Calculated properties

At the r²SCAN level, Rh3In [I4/mmm] shows a calculated density of 11.67 g/cm³, an average nearest-neighbor distance of 2.760 Å, a unit-cell edge length a of 3.955 Å, a c lattice constant of 7.704 Å and an average nearest-neighbor distance at the 12-coordinate Rh site of 2.773 Å.
At the HSE06+D3 level, cubic CH4 [I-43m, cubic] (at a pressure of 2 GPa) (remark: without LO-TO splitting) shows a top zone-centre optical mode of 3194 cm-1.
At the MACE-MPA-0 (machine-learned potential) level, tetragonal Cu2Mg3Pt [P4/mmm, tetragonal] (remark: doubtful: the cell is unstable against strain in DFT) shows a G_VRH of 28.27 GPa, a Hill Young's modulus EH of 75.63 GPa, a C11 of 87.91 GPa, a C12 of 72.42 GPa, a C13 of 71.87 GPa and a C33 of 91.85 GPa.
According to HSE06+D3(BJ), monoclinic At2Cl [C2, monoclinic] (at the lattice parameters of At2Br) has a calculated energy gap of 1.2 eV.
At the r2SCAN-L level, monoclinic F2Na [C2/m, monoclinic] shows a mean atomic volume of 12 Å^3/atom.
According to r2SCAN+D3(BJ), orthorhombic Al2Te5 [Cmc21, orthorhombic] ((001) plane strained biaxially by +1%) (remark: without LO-TO splitting) has a top zone-centre optical mode of 385 cm-1.
At the GGA-PBEsol level, cubic Sr4Zn [Pm-3m, cubic] (at the lattice parameters of Sr4Ag) shows a calculated energy gap of 0.0 eV.
According to HSE, hexagonal Cd2PbS3 [P63mc, hexagonal] has a calculated energy gap of 2.3 eV.